Computed values

We ran r2SCAN+rVV10 on Bi2Mg2Te5 in P-3m1 and found that its mass per unit volume is 6.53 g cm⁻³, its ΔE vs. competing phases is 21 meV atom⁻¹ and its crystal binding energy relative to isolated atoms is 2.93 eV per atom.
When Ag2AuSb in I4/mmm is calculated with DFT (r2SCAN), the spin polarization of the current (negative for minority spin) is 0.00 %, the lowest Drude plasma frequency in any crystal direction is 6.70 eV, the maximum directional plasma frequency ωp,max is 7.39 eV, the resistivity scaling figure of merit ρ0 × λ is 10.8 10⁻¹⁶ Ω m², the ρ0λ along the optimal transport axis is 10.3 10⁻¹⁶ Ω m² and the ρλ along the worst axis is 12.0 10⁻¹⁶ Ω m².
When hexagonal perovskite Ba5Ta4O15 is calculated with r2SCANh (remark: without LO-TO splitting), the ω_max(Γ) is 878 cm-1.
We ran AMSET (r2SCAN's bands fitted to HSE06's, with spin-orbit coupling) on Pb8S11 in C2 (temperature: 300, bands: hse06, carriers: holes, doping: 19) and found that its thermoelectric power from AMSET for 10¹⁹ holes/cm³ at 300 K is 222 μV/K.